First-principles data

formula, space group, system, theory, remark, result, experiment
(010) FeCoB2 surface, P21/m, 9.0 Å film, DFT (PBE), -, WF 5.06 eV, -
In3AsSb2, P-3m1, -, DFT (PBE), -, density of states N(E) averaged over approximately EF ± 0.4 eV 0.484 states/eV per atom, -
WMoSSe3, P3m1, "neutral tungsten vacancy (VW), 24-atom cell", r2SCAN+D3(BJ), "doubtful: the moment doesn't fit the electron count, so bands are partly filled on this k-mesh", net spin magnetisation per cell 1.125 μ_B; largest local spin magnetic moment μ_spin 0.092 μ_B, -
Ga6P5As, P3m1, "substitutional germanium impurity at the phosphorus site (GeP) (site 1 of 5), 1 in 15", DFT (PBEsol), -, theoretical maximum bandgap in the neighbourhood of the Fermi energy 0.947 eV; theoretical HOMO-LUMO energy gap ΔEHL 0.000 eV, -
(11-20) PbCdTe2 surface, R-3m, 4.4 Å film, DFT (PBE), -, CBM depth below vacuum 3.66 eV, -
(11-20) RbKGeF6 surface, P3m1, 5.9 Å film, DFT (PBE), -, γ_surf 0.28 J m-2, -
La3ScIn2, P-3m1, "(10-10) surface, 4.8 Å film", DFT (PBE), -, density of states N(E) averaged over approximately EF ± 0.2 eV 1.542 states/eV per atom, -
NiAl3, Cmmm, -, DFT (PBEsol), -, a 5.200 Å; b-axis lattice constant 7.510 Å; c-axis lattice parameter 2.847 Å, -
Hf3S3TeSe2, -, sheet, DFT (PBE), -, in-plane ⟨Y2D⟩ 67.88 N/m, -
(11-20) Sc3AlN4 surface, R-3m, 7.7 Å film, DFT (PBEsol), -, γ_surf 2.91 J m-2, -
AuBeSb, P63mc, -, DFT (r2SCAN), -, density of states N(E) averaged over approximately EF ± 0.2 eV 0.108 states/eV per atom, -
(11-20) AgGaO2 surface, P3m1, 4.8 Å film, DFT (PBE), "doubtful: the cells may differ in a second way, such as a distortion that only some of them made, so their differences needn't come from the stated change", average nearest-neighbour interatomic distance 1.941 Å; vertical distance between the film's topmost and bottommost nuclei 4.220 Å; shortest interatomic distance 1.791 Å, -
In2Al3Sb5, R3m, "(11-20) surface, 8.9 Å film", DFT (PBEsol), -, average nearest-neighbour interatomic distance 2.689 Å; vertical distance between the film's topmost and bottommost nuclei 7.643 Å; shortest interatomic distance 2.646 Å, -
Hf4ZrCN4, Cm, "neutral nitrogen vacancy (VN) (site 1 of 4), 30-atom cell", DFT (PBE), -, density of states N(E) averaged over approximately EF ± 0.4 eV 0.276 states/eV per atom, -
Ga2AlSbAs2, Imm2, "(100) surface, 8.3 Å film", SevenNet-0 (machine-learned potential), -, γ_surf 0.48 J m-2, -
(010) IrPtO4 surface, Cmmm, 12.9 Å film, PBE+rVV10L, doubtful: it includes the strain energy of another functional's geometry, γ_surf 1.43 J m-2, -
9R-ZnS, R3m, -, DFT (PBE), doubtful: it includes the strain energy of another functional's geometry, formation energy per atom -0.81 eV/atom, "ZnS (sphalerite, F-43m): formation enthalpy -205.98 kJ/mol (298.15 K)"
(010) Sc3Al2N5 surface, Immm, 4.4 Å film, DFT (PBE), -, average nearest-neighbour interatomic distance 2.085 Å; vertical distance between the film's topmost and bottommost nuclei 2.772 Å; shortest interatomic distance 2.021 Å, -
Bi4Sb4SeS3Te8, -, sheet, DFT (PBEsol), -, formation energy per atom -0.17 eV/atom, -
InGaScAlO6, Cm, -, DFT (PBEsol), -, electron band mass 0.36 m₀, -
In2AsN, P-4m2, "substitutional silicon impurity at the nitrogen site (SiN), 12.5% Si", DFT (PBEsol), -, density of states N(E) averaged over approximately EF ± 0.4 eV 0.189 states/eV per atom, -
KNaTeO3, P3, -, DFT (LDA), -, electron band mass 1.39 m₀, -
K2MnF4, I4/mmm, "neutral F vacancy (6-fold site), 28-atom cell", DFT (PBEsol), -, average displacement of first-nearest-neighbor atoms away from the defect site -0.162 Å; maximum change in position of a host atom 0.189 Å, -
(10-10) AlInO3 surface, P63/mmc, 8.5 Å film, DFT (PBEsol), -, γ_surf 1.05 J m-2, -